Task: estimate the r2SCAN meta-GGA result for Ru2RhNi (P2/m).
Answer: average distance from the Ni site to its 12 nearest neighbors 2.635 angstrom